formula; symmetry; system; method; remark; result
Cd3S2Se(10-10) surface; P6_3mc; t_film = 3.6 Å; r²SCAN; -; electron affinity χ 3.6 eV
VWCo2Ge2; Pmn21; -; SOGGA; doubtful: it includes the strain energy of another functional's geometry; VCoGe–WCoGe mixing energy (Pnma endmembers as reference) -5.860 meV/atom
Ta3W2Mo2; P-1; -; PET-MAD-S 1.6 (machine-learned potential); -; "G_VRH 79.82 GPa; E_Hill 209.0 GPa; Poisson's ratio from the Hill-averaged bulk and shear moduli 0.309; longitudinal acoustic velocity (polycrystalline average) 4.292 km s⁻¹; v_t (polycrystal) 2.255 km s⁻¹; Debye temperature derived from elastic moduli 294.0 K"
Mg2TaN3; -; slab model of the (100) surface, ~10 Å thick ({11-20} of the parent hexagonal lattice), outermost Mg replaced by Cd; HSE06; -; E_vac − E_VBM 5.6 eV
CaCuBi; F-43m; -; optB88-vdW; -; N(E) within ~0.2 eV of E_F 0.072 states/eV per atom
In5P3Sb2; Imm2; -; PET-OMat-S (machine-learned potential); -; ΔE_f -0.2 eV per atom
Rb2ZrCl4Br2; C2/m; -; optPBE-vdW; doubtful; CBM effective mass 2.23 mₑ
RaCdSbF; P4/nmm; neutral vacancy on the Sb sublattice (V_Sb), 32-atom cell, chemical potentials of the pure elements; r²SCAN; doubtful; energy of formation 1.9 eV